DFT results

formula	space group	system	theory	remark	result
a Si dangling bond (backed by two Si and one O) with added CH3 near the interface of HfO2 on Si(001)	-	0.5 Å into the Si from interface 1, the upper (001) face of Si against HfO2	HSE06	one site in one model; shallow levels aren't counted; a lower structure may be missing	equilibrium charge state for any Fermi level position in the Si gap 0.00 e
Be-substituted polar orthorhombic HfO2 with Be on 3.12% of cation sites and 1.56% of the O sites vacant to compensate it	-	one Hf31BeO63 quasi-random supercell as a single-domain (111) film, equibiaxial strain of -2%, Voigt axes set with 1 on the long axis and 3 on the polarization vector counted from the fluorite structure	r2SCAN	not checked against measurements	piezoelectric stress coefficient e33 -1.73 C m⁻²; piezoelectric stress coefficient e31 -1.32 C m⁻²; piezoelectric stress coefficient e32 -1.43 C m⁻²; piezoelectric stress coefficient e15 -0.13 C m⁻²; piezoelectric stress coefficient e24 0.59 C m⁻²
α-cristobalite SiO2(101) with a single-silanol density of 4.9 nm⁻²	-	band of the bend of OH bonded to Si (mixed with the Si-O stretch of OH bonded to Si; motion of the slab's own bonds; the 2nd highest in wavenumber of 3 such; one mode per cell) at the reacting site after the step Ge-O-H* + HfCl4 → Ge-O-HfCl3* + HCl (earlier: GeCl4 binds at O-H and loses Cl as HCl, then H2O replaces the grafted group's Cl with OH, releasing HCl (three times)), slab model with a cell area of 1.6 nm²	PBEsol	not checked against measurements; the product may have lower forms; rough, from few k-points	IR intensity per cell summed over both in-plane directions 31 km/mol
Y2Si2O7 in the amorphous state	-	one Ne atom, static geometry at the minimum-energy site of one simulation cell, centre 2.56 Å from the closest atom of the guest-free glass, closest contact Ne···O = 2.64 Å	r²SCAN+rVV10	a learned potential made the glass	harmonic vibrational frequency of the guest's highest mode with the glass atoms frozen 190 cm^-1; 2nd highest guest harmonic frequency in the frozen-host approximation 100 cm^-1; 3rd highest harmonic frequency of the guest (host atoms fixed) 80 cm^-1
monoclinic Ga2O3	-	In-S pair (In_Ga–S_O), charge +1, spin 1/2, on the O site with 3 Ga at a mean 1.91 Å and the Ga site with 6 O at a mean 2.00 Å, about C1 symmetry, nucleus: O with 3 Ga at 1.88 to 2.06 Å and 1 In at 2.18 Å, 3.05 Å from the atom with the most spin	PBEsol on HSE06 geometries	this charge is never the stable one	isotropic hyperfine parameter a for ¹⁷O -10.5 MHz; uniaxial hyperfine constant b of the oxygen-17 nucleus (A∥ = a + 2b) -5.16 MHz; electric quadrupole interaction constant eQV_zz/h of O-17 -2.12 MHz; integrated spin magnetization in the atom's Voronoi volume 0.031 electrons
cubic NbC	Fm-3m	Ni diffusion via vacancies, replacing niobium, with a niobium-site vacancy as its partner	r2SCAN	this method missed its lab check; a lower path may be missing	activation energy of diffusion at a fixed vacancy concentration 3.56 eV
gas-phase dissociative ionization e⁻ + Si(OMe)3(dmp) → Si(OMe)2(dmp) + OCH3⁺ (rearranged) + 2 e⁻	-	dmp: 3-dimethylaminopropyl	ωB97M-V//ωB97X-D3(BJ)	not checked against measurements	0 K thermochemical threshold energy 12.32 eV
MoF6* + SiCl3* → MoF5* + SiCl3F* step on the (110) surface of Mo5Si3 with Si termination	-	-	RPBE//rev-vdW-DF2	this method puts whole depositions too far uphill	energy change of the surface reaction, each species adsorbed on its own -0.67 eV
amorphous silicon nitride with excess silicon and 13 at.% incorporated H (SiN:H, simulated as Si52N56H16)	-	one HF molecule, static geometry at the minimum-energy site of one simulation cell, centre 2.32 Å from the closest atom of the guest-free glass, closest contact H···N = 1.67 Å	r²SCAN+rVV10	the glass is a bond-switching model; for the intact gas, which may also react with the glass	harmonic vibrational frequency of the guest's highest mode with the glass atoms frozen 2880 cm^-1; 2nd highest guest harmonic frequency in the frozen-host approximation 920 cm^-1; 3rd highest harmonic frequency of the guest (host atoms fixed) 900 cm^-1; 4th highest harmonic vibrational wavenumber of the guest in the rigid glass 210 cm^-1; 5th highest harmonic vibrational wavenumber of the guest in the rigid glass 100 cm^-1; 6th highest harmonic vibrational wavenumber of the guest in the rigid glass 80 cm^-1
β-Si3N4(0001) with NH2 and NH coverages of 6.0 and 6.0 nm⁻²	-	band of the antisymmetric Si-C stretch of CH3 bonded to Si (mixed with the rock of CH3 bonded to Si; the lower in wavenumber of 2 such; one mode per cell) at the reacting site after the step N-H* + SiMe2(NMe2)2 → N-SiMe2(NMe2)* + HNMe2, slab model with a cell area of 1.5 nm²	PBEsol	such values missed their lab check in r2SCAN+rVV10; the product may have lower forms	harmonic frequency ω 652 cm^-1
one Sr atom incorporated in the a-SiC:H network with 42% H	-	charge state 0, averaged over cells	r2SCAN	the glass is a bond-switching model	initial-state total magnetic moment for migration 0.0 μB; shortest interatomic distance to Sr in the initial state of migration 2.50 Å; lattice strain energy of the amorphous network before the migration jump 3.38 eV
alpha-Al2O3	R-3c	F-Hf pair (F_O–Hf_Al), charge +1, spin 1/2, about C1 symmetry, nucleus: O with 4 Al at 1.88 to 2.04 Å, 3.03 Å from the atom with the most spin	DD-PBE0 on HSE06 geometries	-	isotropic hyperfine parameter a for ¹⁷O -30.5 MHz; uniaxial hyperfine constant b of the oxygen-17 nucleus (A∥ = a + 2b) -2.87 MHz; electric quadrupole interaction constant eQV_zz/h of O-17 2.45 MHz; integrated spin magnetization in the atom's Voronoi volume 0.026 electrons